{"formula": "reaction IrCp(CO)2* → Ir(CO)2* + (Cp)* on Ir(111) precovered with 5.6 CO per nm²", "case": "1.61 nm² of surface per periodic cell", "xc": "harmonic transition-state theory on RPBE//rev-vdW-DF2", "remark": "an adsorbate's ring lies on the surface, and has nearly left its metal; may be too fast, as any rise to the separated fragments isn't counted; the reactant is unbound in this method, so this means little", "log10 of the forward rate constant in s⁻¹ (200 °C)": 6.6, "log10 of the forward rate constant in s⁻¹ (300 °C)": 7.7, "log10 of the forward rate constant in s⁻¹ (400 °C)": 8.5}
{"formula": "baddeleyite-type HfO2", "case": "nitrogen-lithium pair (N_{O}–Li_{i}), charge -1, spin 1/2, on the O site with 4 Hf at a mean 2.20 Å, about C1 symmetry, nucleus: O with 1 Li at 2.03 Å and 4 Hf at 2.14 to 2.30 Å, 3.93 Å from the atom with the most spin", "xc": "r²SCAN on HSE06 geometries", "remark": "this charge is never the stable one", "quadrupole coupling eQVzz/h of ¹⁷O [MHz]": 1.03, "net spin on the atom (in its Voronoi cell) [electrons]": 0.031}
{"formula": "Ta4N3 (tantalum nitride)", "sg": "#139", "case": "tantalum-site rhenium, rocksalt superstructure with ordered vacancies, minimum over the inequivalent sites", "xc": "optB86b-vdW on r²SCAN geometries", "remark": "not checked against measurements", "solution energy (against bulk Re and bulk Ta) [eV]": 2.20}
{"formula": "iodine-doped In2O3 (Ia-3) containing 9.5×10²⁰ cm⁻³ of substitutional I_O (2.08% of that sublattice)", "case": "neutral dopants in a periodic supercell, undoped r2SCAN lattice parameters, without SOC", "xc": "LAK on r²SCAN geometries", "remark": "the same calculation in HSE06 missed its lab check", "calculated change in the band gap (undoped host with as many electrons in jellium) [eV]": -0.006, "rise of the absorption edge (undoped host with as many electrons in jellium) [eV]": 1.180, "optical effective mass (undoped host with as many electrons in jellium) [m_e]": 0.392, "unscreened plasma energy (undoped host with as many electrons in jellium) [eV]": 1.83}
{"formula": "Si", "case": "gold-carbon pair (Au_{Si}–C_{i}), ground-state structure at each charge state q", "xc": "HSE06", "remark": "the spin is unsure", "change in formation energy at a hydrostatic volume change of -1.5% (charge 0) [meV]": 64, "change in formation energy at a hydrostatic volume change of +1.5% (charge 0) [meV]": -64, "change in formation energy at -2% biaxial strain in the (001) plane in the most favourable orientation (charge 0) [meV]": -228, "change in formation energy at +2% biaxial strain in the (001) plane in the most favourable orientation (charge 0) [meV]": -297, "change in formation energy at -1% strain under uniaxial stress along [110] in the most favourable orientation (charge 0) [meV]": -97, "change in formation energy at +1% strain under uniaxial stress along [110] in the most favourable orientation (charge 0) [meV]": -113}
{"formula": "TS of the protolysis Ta(OH)3Br2(g) + H2O(g) → Ta(OH)4Br(g) + HBr(g)", "case": "spin multiplicity 1, reaction step 1/2", "xc": "ωB97X-D3(BJ)", "Ta-Br distance (bond that the reaction breaks) [Å]": 3.46, "Ta-Br Mayer bond order (bond that the reaction breaks)": 0.25, "H-O distance (bond that the reaction breaks) [Å]": 1.02, "H-O Mayer bond order (bond that the reaction breaks)": 0.80, "Ta-O distance (bond that the reaction forms) [Å]": 2.20, "Ta-O Mayer bond order (bond that the reaction forms)": 0.49}
{"formula": "ordered Hf0.5Zr0.5O2", "sg": "#7", "case": "fluorine-gallium pair (F_{O}–Ga_{Hf}), polar orthorhombic phase, Hf and Zr in alternate (001) planes, charge -1, spin 1/2, on the O site with 2 Hf and 1 Zr at a mean 2.11 Å, about C1 symmetry, nucleus: Zr with 7 O at 2.01 to 2.30 Å, 3.45 Å from the atom with the most spin", "xc": "r²SCAN on HSE06 geometries", "remark": "this charge is never the stable one; the isotropic part lacks core polarization; in a test radical the isotropic part was over 25% off the all-electron value", "axial ⁹¹Zr hyperfine coupling b (A∥ = a + 2b) [MHz]": -0.80}
{"formula": "InAlP2:C (P-4m2, [C] = 3.4×10²⁰ cm⁻³, 3.12% of In sites)", "case": "ordered-alloy crystal, periodically repeated neutral dopant, fixed undoped r2SCAN cell, mirror-only (m) site, no spin–orbit coupling", "xc": "LAK on r²SCAN geometries", "remark": "not checked against measurements; another form is close in energy, and other methods may prefer it", "share of the conduction band edge on C [%]": 1.0, "spin splitting of the conduction band edge (minority minus majority) [eV]": 0.005}
{"formula": "diamond (C)", "case": "substitutional gold impurity, charge -1, spin 1, about C3v symmetry, nucleus: C with 3 C at 1.47 to 1.50 Å and 1 Au at 1.91 Å, 1.91 Å from the atom with the most spin, mean of 3 alike", "xc": "DD-PBE0 on HSE06 geometries", "isotropic ¹³C hyperfine coupling a [MHz]": 20.7, "axial ¹³C hyperfine coupling b (A∥ = a + 2b) [MHz]": 18.9, "net spin on the atom (in its Voronoi cell) [electrons]": 0.308}
{"formula": "HfF4(100) with one added HfF4 unit", "case": "reaction HfH3* + F* + H2(g) → HfH4* + HF(g) at the added Hf atom (originally bonded to 6 F), simulation cell with a 1.52 nm² cross-section parallel to the surface", "xc": "HSE06-D3(BJ)//r²SCAN+rVV10", "remark": "not checked against measurements", "reaction energy of the ligand's uptake [eV]": 1.02}
{"formula": "unmodified rhodium (111)", "case": "ordered monolayer of the thiol C6H6S (R-SH → RS* + ½ H2, R = phenyl), 2-molecule cell, 4.02 molecules/nm²", "xc": "optB88-vdW on rev-vdW-DF2 geometries", "remark": "not checked against measurements; a ring has leant over, and binds through its carbons", "reaction energy per molecule (from the uncoated surface and the gas, negative if favourable) [eV]": -2.12}
{"formula": "cleavage of SiH3Cl* into SiH3* + Cl* on a tetragonal WSi2(112) slab terminated by Si and pre-covered by 4.0 N(CH3)2 per nm²", "case": "1.24 nm² of surface per periodic cell", "xc": "rev-vdW-DF2", "remark": "the barrier may be too high, as the path starts above the reactants' lowest state", "Si-Cl distance in the transition state (breaking bond) [Å]": 2.34, "magnitude of the transition state's imaginary frequency (rigid slab) [cm-1]": 178, "net Bader charge on the adsorbate in the transition state [e]": -0.28, "zero-point correction to the forward barrier [eV]": -0.02}
{"formula": "substitutional K on the Ti site in amorphous Ti35Al15N50", "case": "avg. over sites", "xc": "RPBE on r²SCAN geometries", "remark": "not checked against measurements; a learned potential made the glass; only 1 site gave a value; sites were chosen for an easy hop of the host's atom", "binding energy to a neighbouring Ti vacancy (positive if they attract) [eV]": 1.32, "barrier to hop into a neighbouring Ti vacancy [eV]": 0.09}
{"formula": "α-cristobalite SiO2(101) slab carrying 4.9 NH2 per nm² of surface", "case": "Br atom (no bond to the surface; accepting 2 H bonds from N) of reacted HBr (split into Br (with no bond to the surface) and H (on N)), at a coverage of 0.61/nm²", "xc": "PBEsol ΔSCF on r²SCAN+rVV10 geometries", "remark": "its lab check passed, but had no case like this; one of several forms of this termination; the surface is metastable, as it has a lower form; other products may be lower", "core-level Br 3d5/2 binding energy (from the vacuum level of the adsorbate-free surface, calibrated to one measured line) [eV]": 71.54}
{"formula": "bond cleavage in HCOOH* yielding CHOH* and O* on the (10-15) facet of Ru after preadsorption of 1.8 C5H4Et per nm²", "case": "1.69 nm² of surface per periodic cell", "xc": "rev-vdW-DF2", "O-C distance in the transition state (breaking bond) [Å]": 1.93, "magnitude of the transition state's imaginary frequency (rigid slab) [cm-1]": 269, "net Bader charge on the adsorbate in the transition state [e]": -0.75, "zero-point correction to the forward barrier [eV]": -0.06}
{"formula": "Ru-Ti compound RuTi", "sg": "#221", "case": "rhodium impurity atoms dissolved, chemical potentials bounded by the elemental phases or spontaneous vacancy formation, competing compounds not considered", "xc": "RPBE on r²SCAN geometries", "remark": "the same calculation in r2SCAN missed its lab check; this route is in doubt", "equilibrium activation energy of diffusion by Ru vacancies, from its most stable site (Ru-rich) [eV]": 6.34, "equilibrium activation energy of diffusion by Ti vacancies, from its most stable site (Ru-rich) [eV]": 5.23, "equilibrium activation energy of diffusion by Ru vacancies, from its most stable site (Ti-rich) [eV]": 4.86, "equilibrium activation energy of diffusion by Ti vacancies, from its most stable site (Ti-rich) [eV]": 9.67}
{"formula": "otherwise H-saturated 3C-SiC(001)-2×1 slab", "case": "reaction NH3(g) → NH2* + H* (dissociative adsorption) at the two atoms of one dimer (bare Si and bare Si), cell cross-section 1.52 nm² parallel to the surface", "xc": "r²SCAN+rVV10", "zero-point correction to the activation barrier (from the adsorbed state) [eV]": -0.20, "zero-point correction to the transition-state energy (relative to the separated reactants) [eV]": -0.04, "zero-point correction to the adsorption energy before reaction [eV]": 0.16, "zero-point correction to the reaction energy (from the separated reactants to the product) [eV]": 0.03}
{"formula": "an antiparallel bilayer of CdI2-type ZnBr2 on HfSe2 midway between AbC AcB and AbC BaC stacking", "case": "sites lettered from the bottom, anions in capitals, strained to a common lattice", "xc": "rev-vdW-DF2", "remark": "not checked against measurements; sensitive to the choice of valence shells", "energy relative to AbC AcB stacking [meV per unit cell]": 16.83, "interlayer spacing between the facing atomic planes [Å]": 3.285}
{"formula": "glassy HfF4", "case": "ligand transfer F* + CCl4 → Cl* + CFCl3, which hands Cl to a top Hf atom (originally bonded to 6 F), simulation cell with a 1.39 nm² cross-section parallel to the surface", "xc": "r²SCAN+rVV10", "remark": "not checked against measurements; one site of one small amorphous model", "adsorption energy before reaction (negative if bound) [eV]": -0.49, "reaction energy (from the separated reactants to the separated products) [eV]": -0.08, "reaction energy (from the separated reactants to the adsorbed products, before desorption) [eV]": -0.33, "desorption energy of the gaseous product [eV]": 0.25}
{"formula": "initially bare m-WO3(001) after substitution of 2.8 O/nm² by 2 F per O removed", "case": "removal of one surface atom as WO2F2(g), simulation cell with a 1.08 nm² cross-section parallel to the surface", "xc": "r²SCAN+rVV10", "remark": "not checked against measurements; an upper bound", "removal energy (at the easiest site found, with any ligands taken from the surface) [eV]": 3.97}
{"formula": "Te-substituted AlSb (F-43m, Sb-site dopant fraction 6.25%, dopant concentration 1.1×10²¹ cm⁻³)", "case": "neutral dopant repeated periodically, cell clamped at the dopant-free r2SCAN+rVV10 lattice, SO coupling ignored", "xc": "TASK on r²SCAN geometries", "remark": "not checked against measurements; the sampled k-points may miss some valleys", "Fermi level above the conduction band edge (undoped host with as many electrons in jellium) [eV]": 0.312}
{"formula": "m-ZrO2", "case": "gallium-vacancy pair (Ga_{Zr}–v_{O}), charge -2, spin 1/2, on the O site with 3 Zr at a mean 2.09 Å, about C1 symmetry, nucleus: Zr with 7 O at 2.09 to 2.27 Å, 3.36 Å from the atom with the most spin", "xc": "HSE06", "remark": "hardly checked against measurements for such a metal; much of the isotropic part may be the PAW potential's error; the isotropic part is numerically unsure by about 3 MHz; the orbital term is left out, and may be large; the isotropic part lacks core polarization", "principal ⁹¹Zr hyperfine value (smallest in size) [MHz]": 10.1, "principal ⁹¹Zr hyperfine value (middle in size) [MHz]": 18.3, "principal ⁹¹Zr hyperfine value (largest in size) [MHz]": 20.8}
{"formula": "gaseous WCl3(OH)", "case": "name: trichloro(hydroxo)tungsten", "xc": "binary-encounter-Bethe (BEB) theory on G0W0 levels//ωB97X-D3(BJ)", "remark": "not checked against measurements", "total electron-impact ionization cross section at 70 eV [Å²]": 17.4, "total electron-impact ionization cross section at 100 eV [Å²]": 16.8, "total electron-impact ionization cross section at 200 eV [Å²]": 13.2, "total electron-impact ionization cross section at 500 eV [Å²]": 7.72, "total electron-impact ionization cross section at 1000 eV [Å²]": 4.66}
{"formula": "vacancy-compensated Ga-doped Pca2₁ ZrO2, Ga on 6.25% of cation sites and vacancies on 1.56% of O sites", "case": "(111)-oriented film at -1% epitaxial strain, biaxial, one Zr30Ga2O63 special quasirandom structure, uniform switching through the t-phase", "xc": "HSE06 on r²SCAN+rVV10 geometries", "remark": "not checked against measurements; the polar phase is strongly distorted; the reversed state isn't stable", "barrier to reach the tetragonal phase [meV per formula unit]": 3.6}
{"formula": "one Ge atom filling a single Co vacancy 1.9 Å beneath the Co/Si-terminated (110) facet of CoSi2", "xc": "BEEF-vdW on rescaled rev-vdW-DF2 geometries", "remark": "the same calculation in rev-vdW-DF2 missed its lab check on pure metals; metastable, as a structure with a displaced host atom lies lower", "substitution energy (Ge taken from solid Ge, Co returned to ferromagnetic solid Co) [eV]": 2.33, "segregation energy (from the like site 3.8 Å deep, negative if this site is favored) [eV]": -0.15}
{"formula": "a free-standing (101) film of 6 cation layers cut from tetragonal (P42/nmc) HfO2", "case": "indexed on a 3.6 × 3.6 × 5.2 Å cell, bare, doped with 2 Dy for Hf and 1 O vacancy per 45 Å² cell, dopants in the second cation layer", "xc": "r²SCAN+rVV10", "remark": "not checked against measurements; the doped film is only metastable", "mean change on doping in the bond vectors of cation layer 1 (counted from the face near the dopants) [Å]": 0.52, "mean change on doping in the bond vectors of cation layer 2 (counted from the face near the dopants) [Å]": 0.32, "mean change on doping in the bond vectors of cation layer 3 (counted from the face near the dopants) [Å]": 0.11, "mean change on doping in the bond vectors of cation layer 4 (counted from the face near the dopants) [Å]": 0.06, "mean change on doping in the bond vectors of cation layer 5 (counted from the face near the dopants) [Å]": 0.03, "mean change on doping in the bond vectors of cation layer 6 (counted from the face near the dopants) [Å]": 0.02}
{"formula": "InGaZnO4 (indium gallium zinc oxide)", "sg": "#10", "case": "tin-fluorine pair (Sn_{Ga}–F_{i}), cation-ordered structure, total magnetic moment 1 μB for q = +1 and 0 μB for q = 0", "xc": "r²SCAN + one-dimensional multiphonon theory with HSE06 coupling", "remark": "one charge would lose its carrier to a band; other routes probably dominate; such values missed their lab check badly, and real capture can be far faster", "direct multiphonon capture cross-section at 300 K (electron capture at charge +1) [cm²]": 6.8e-16}
{"formula": "Al7BN8", "sg": "#8", "case": "boron-site tungsten, ordered alloy", "xc": "DD-RSH-CAM", "highest stable charge [e]": 3}
{"formula": "an O vacancy with 2 N in place of 2 O beside it near the interface of amorphous HfO2 on monolayer MoS2", "case": "1.1 Å into the amorphous HfO2 from interface 1", "xc": "TASK", "remark": "one site in one model; one charge is only metastable; involves a charge at which two N have bonded as N2 or its anion; the defect moves or rebonds away from this site; includes a wider rearrangement of the stack; the same calculation in HSE06 missed its lab check", "transition level above valence band of monolayer MoS2 (+6/+5) [eV]": 1.78, "transition level above valence band of monolayer MoS2 (+3/+2) [eV]": 2.24, "transition level above valence band of monolayer MoS2 (+2/+1) [eV]": 1.79}
{"formula": "alpha-Al2O3", "sg": "#167", "case": "gallium-vacancy pair (Ga_{Al}–v_{Al}), charge -1, spin 1, about C1 symmetry, nucleus: Al with 6 O at 1.89 to 1.94 Å, part of the defect, 3.74 Å from the atom with the most spin", "xc": "r²SCAN on HSE06 geometries", "quadrupole coupling eQVzz/h of ²⁷Al [MHz]": 3.60, "net spin on the atom (in its Voronoi cell) [electrons]": 0.000}
{"formula": "amorphous indium gallium zinc oxide with an atomic ratio of In:Ga:Zn = 2:1:3", "case": "O atom (bonded to 1 In, 1 Ga and 2 Zn; 3.22 Å from the defect) at interstitial H (charge +1; as a hydroxyl; nearest metals Zn at 2.4 Å, Zn at 2.5 Å, In at 2.5 Å, Ga at 2.7 Å and In at 2.7 Å)", "xc": "HSE06 on r²SCAN geometries", "remark": "such values missed their lab check; a learned potential made the glass; includes a lasting rearrangement of the glass", "quadrupole coupling C_Q of ¹⁷O [MHz]": -2.76}
{"formula": "initially bare GaAs(110), after adsorbing 8.9 HCl per nm²", "case": "1.35 nm² cell", "xc": "r²SCAN+rVV10", "remark": "a rebuilt layer, which a real surface needn't reach", "mean Bader charge (added Cl bonded to 1 Ga) [e]": -0.60, "mean Cl-Ga bond length (added Cl bonded to 1 Ga) [Å]": 2.170}